Calculated properties

According to PBEsol on r2SCAN geometries, diffusion of interstitial platinum in NiSi$_2$ (nickel silicide) (Fm$\bar{3}$m) (remark: not checked against measurements) has a migration barrier (in all three dimensions) of 2.26 eV and a solution energy at the highest saddle (against bulk Pt) of 3.04 eV.

According to collision-limit rate theory on ωB97M-V//ωB97X-D3(BJ), the gas-phase ligand-exchange reaction ZrH$_2$Cl$_2$ + AlH$_3$ → ZrH$_3$Cl + AlH$_2$Cl (remark: not checked against measurements; no saddle was found, and the real rate may be far lower; the pair may be trapped as a complex) has a log10 of an upper bound on the reaction probability per collision (100 °C, high-pressure limit) of -7.1, a log10 of an upper bound on the reaction probability per collision (200 °C, high-pressure limit) of -5.5, a log10 of an upper bound on the reaction probability per collision (300 °C, high-pressure limit) of -4.4 and a log10 of an upper bound on the reaction probability per collision (400 °C, high-pressure limit) of -3.7.

According to r2SCAN, In solute in Os (P6$_3$/mmc) (remark: this method missed its lab check on differences between solutes) has an equilibrium activation energy of diffusion by vacancies, from its most stable site of 5.82 eV.

At the r2SCAN+rVV10 level, a loss peak (mostly the antisymmetric C-H stretch of CH3 bonded to C) in the infrared difference spectrum (after less before, reacting groups only, field normal to the surface, 20 cm-1 line width) of the step O-Hf(NEtMe)(OH)2* + H2O → O-Hf(OH)3* + HNEtMe (earlier: Hf(NEtMe)4 binds at O-H and loses NEtMe as HNEtMe, then H2O replaces the grafted group's NEtMe with OH, releasing HNEtMe (twice)) on Q³ α-cristobalite SiO$_2$(101) surface (4.9 SiOH nm⁻²) (cell area 1.6 nm²) (remark: not checked against measurements; the product may have lower forms) shows an infrared intensity lost (per cell, as that of one line of the same height) of 29 km/mol.

According to DD-RSH-CAM, Sc on Zn's site in Zn4SeS3 (P-43m) (an ordered alloy) (remark: less sure for a partly filled d or f shell; a lower state may be missing; a charge may not be stable; this method missed its lab check) has a transition level above valence band (+1/0) of 3.39 eV, a transition level below conduction band (+1/0) of 0.31 eV, a transition level above valence band (0/-1) of 3.45 eV and a transition level below conduction band (0/-1) of 0.25 eV.

At the HSE06 level, a $\mathrm{Y_{Hf}}$-$\mathrm{H_{i}}$ pair in ferroelectric orthorhombic HfO$_2$ (charge +1, spin 1/2, about C1 symmetry, nucleus: H with 1 O at 0.97 Å, 2 Hf at 2.42 Å and 1 Y at 2.75 Å, part of the defect, 2.98 Å from the atom with the most spin) (remark: the electron may be partly the host's own) shows an isotropic ¹H hyperfine coupling a of -0.07 MHz, an axial ¹H hyperfine coupling b (A∥ = a + 2b) of 2.34 MHz and a net spin on the atom (in its Voronoi cell) of -0.002 electrons.

At the LDA level, Nb/N co-doped BaTiO$_3$ perovskite (1 Nb replacing Ti and 1 N replacing O per 8 f.u.) (lowest-energy config. found, stress = 0, SG Cm, pseudocubic a ≤ b ≤ c) (remark: not checked against measurements; includes local shifts around the defects) shows a mean polar displacement of Ti along a of 0.067 Å, a mean polar displacement of Ti along b of 0.067 Å and a mean polar displacement of Ti along c of 0.115 Å.

At the RPBE level, Mo solute occupying a host-atom site in the Σ5 (210)/[001] symmetric tilt GB of fcc Cu (GB coverage: 1 Mo/(0.14 nm²), loading: tension along the GB normal, T: 0 K, lateral lattice: fixed, bicrystal: 30 sites, min. width: 3.6 Å, GB spacing: 12 Å) (remark: not checked against measurements) shows a change in the ideal tensile strength from the clean boundary's of 12.7 %.

According to RPBE//r2SCAN+rVV10, the removal of one surface atom as GeH3(g) on Ge(110) terminated with 1 ML H (one per top Ge atom) and loaded with 1.5 HCl/nm² (1.36 nm² surface cell) (remark: not checked against measurements; a rebuilt layer, which a real surface needn't reach; an upper bound) has a removal energy (at the easiest site found, with any ligands taken from the surface) of 2.18 eV.

According to PBEsol, polar Pca2₁ Hf$_{0.5}$Zr$_{0.5}$O$_2$ with cation-site fractions of 6.25% Si and 6.25% Ce (at zero stress, single quasirandom Hf$_{14}$Zr$_{14}$Si$_2$Ce$_2$O$_{64}$ supercell without domain walls, tensor axes: 1 long axis, 3 along P (P = 0 in fluorite)) (remark: not checked against measurements) has an elastic constant C44 of 72 GPa, an elastic constant C55 of 51 GPa and an elastic constant C66 of 92 GPa.

According to r2SCAN, an In atom (with a share of the trapped electrons; neighbours O at 2.14, 2.15 and 2.24 Å; nearest metal Zn at 2.52 Å; 1.83 Å from the defect) at an O vacancy with one H 2.7 Å away (charge -1; as H on metal; the missing O was bonded to 1 In, 1 Ga and 1 Zn; the metals nearest to the vacant site are Zn at 1.8 Å, In at 1.8 Å, In at 2.8 Å, In at 2.9 Å and Ga at 3.1 Å) in amorphous In-Ga-Zn-O (In:Ga:Zn = 4:2:3) (remark: not checked against measurements; a learned potential made the glass; metals trap two of the electrons, and in HSE06 such forms are almost never as stable as charge +1; without the cell's charged background, about 0.2 eV higher per unit of positive charge; with the core hole its sign may differ) has an initial-state In 1s binding-energy shift (relative to its element's mean in the defect-free film) of -0.05 eV and an initial-state In 1s binding-energy shift (relative to the same atom without the defect) of 0.19 eV.

At the RPBE level, Mn substituting for Si at the coincidence interface of tetragonal MoSi$_2$(110) with β-Si$_3$N$_4$(0001) (1 solute per 0.53 nm², 3:1 surface unit cell match, twist angle 29.9°, Si$_3$N$_4$ strain 3.1% and 2.8%) (remark: the same calculation in r2SCAN missed its lab check; an idealized interface, with no sites tried inside the Si3N4; the fracture surfaces are metastable; includes a transfer of charge that parted faces wouldn't have) shows a Rice-Wang change in the work of separation per solute atom (negative if embrittling) (solute on the Si3N4 fracture surface) of 0.51 eV.